Calculated properties

1. rhombohedral Si4C3Sn [R3m, no. 160]: DFT-r2SCAN DOS within ~0.4 eV of EF 0.104 states/eV per atom
2. trigonal Pd3PtP2Te6 [P-3m1, no. 164]: r2SCAN-L DOS within ~0.4 eV of EF 0.415 states/eV per atom
3. CuBSe2 [C2/m]: OFR2 DOS within ~0.4 eV of EF 0.208 states/eV per atom
4. Ti3InS6 [R-3]: DFT-r2SCAN DOS within ~0.4 eV of EF 0.395 states/eV per atom
5. Rh5CuAl6 [Immm]: rev-vdW-DF2 DOS within ~0.4 eV of EF 0.345 states/eV per atom
6. RuIrO4 [I41md], neutral Ru vacancy, 24-atom cell: DFT-PBEsol DOS within ~0.4 eV of EF 0.546 states/eV per atom
7. tetragonal In2CuGa [P4/mmm, no. 123]: DFT-PBEsol DOS within ~0.4 eV of EF 0.403 states/eV per atom
8. hexagonal La2PdCuGe2 [P-6m2, no. 187], silicon atom occupying a germanium lattice site (next to 3 Pd), dopant: Si, 12.5%: AM05 (remark: doubtful) DOS within ~0.4 eV of EF 0.641 states/eV per atom
9. Hf6Zn7 [R-3m]: vdW-DF2 DOS within ~0.4 eV of EF 0.855 states/eV per atom
10. orthorhombic Hf5ZrC3N3 [Amm2, no. 38]: DFT-PBEsol DOS within ~0.4 eV of EF 0.226 states/eV per atom
11. TaPt2SSe5 [P3m1], As substituting for S, 1 in 4: rev-vdW-DF2 DOS within ~0.4 eV of EF 0.297 states/eV per atom
12. trigonal Mn2Co3Ge [P-3m1, no. 164]: DFT-r2SCAN DOS within ~0.4 eV of EF 0.493 states/eV per atom, spin polarization P close to the Fermi level 63.16 %, highest spin moment of any atom 3.167 Bohr magnetons
13. Y5NiTe4 [I4/m]: DFT (LDA) DOS within ~0.4 eV of EF 0.698 states/eV per atom
14. monoclinic YRh2Pt [C2/m, no. 12], neutral yttrium monovacancy (16-fold site), cell size N_atoms = 36: rev-vdW-DF2 DOS within ~0.4 eV of EF 0.846 states/eV per atom
15. monoclinic LaRh3 [C2/m, no. 12], iridium atom occupying a rhodium lattice site (site 3 of 3), sublattice concentration 1/27: DFT-HSE06 DOS within ~0.4 eV of EF 0.648 states/eV per atom
16. orthorhombic MgPtSi [Pnma, no. 62], aluminum atom occupying a silicon lattice site, sublattice concentration 1/16: DFT-PBEsol DOS within ~0.4 eV of EF 0.293 states/eV per atom
17. A15 Mo3Ge [Pm-3n, no. 223]: r2SCAN+rVV10 DOS within ~0.4 eV of EF 0.482 states/eV per atom
18. monoclinic La3IrPt2 [C2/m, no. 12], palladium atom occupying a platinum lattice site (site 2 of 2), sublattice concentration 1/12: mBEEF DOS within ~0.4 eV of EF 0.609 states/eV per atom
19. orthorhombic Y3Si [Pnma, no. 62], neutral yttrium monovacancy (14-fold site), cell size N_atoms = 32: DFT-PBEsol DOS within ~0.4 eV of EF 1.279 states/eV per atom
20. cubic Ba2YHfO6 [Fm-3m, no. 225]: DFT-PBEsol (remark: doubtful: a missing or small moment may come from starting with too little spin, or none) DOS within ~0.4 eV of EF 0.801 states/eV per atom
21. orthorhombic LaPt2Au2 [Immm, no. 71]: MS-B86bl DOS within ~0.4 eV of EF 0.395 states/eV per atom
22. trigonal IrAg2CuAl4 [P3m1, no. 156]: r2SCAN+rVV10 DOS within ~0.4 eV of EF 0.233 states/eV per atom
23. trigonal Ni2AgAl3 [P3m1, no. 156], neutral aluminum monovacancy (site 2 of 3), cell size N_atoms = 24: DFT-PBEsol DOS within ~0.4 eV of EF 0.558 states/eV per atom
24. tetragonal Y2Pt3AlGe4 [P-4m2, no. 115], indium atom occupying a germanium lattice site (site 3 of 3), sublattice concentration 1/16: DFT-PBEsol (remark: doubtful) DOS within ~0.4 eV of EF 0.318 states/eV per atom